Simulation summary

Formula; Space group; Functional; Remark; Result
monoclinic CaCuAuGeS4; C2; AM05; doubtful: it includes the strain energy of another functional's geometry; enthalpy of formation -0.62 eV/atom
tetragonal Ti4NbN4; I4/m; rev-vdW-DF2; -; average volume per atom 10.7 A^3/atom
RbRhS2; R3m; DFT (PBEsol); doubtful; "relative permittivity ε_r (electronic contribution, averaged over directions) 10.08; isotropically averaged refractive index n(λ → ∞) 3.175"
monoclinic Pb2GeO4; P21/c; SevenNet-0 (machine-learned potential); -; "modulus of rigidity (Hill average) 11.64 GPa; Hill-averaged Young's modulus 31.06 GPa; Poisson's ratio (Hill) 0.334; longitudinal acoustic velocity (polycrystalline average) 2.461 km/s; v_t (polycrystal) 1.228 km/s; Debye characteristic temperature from elastic data 159.7 K"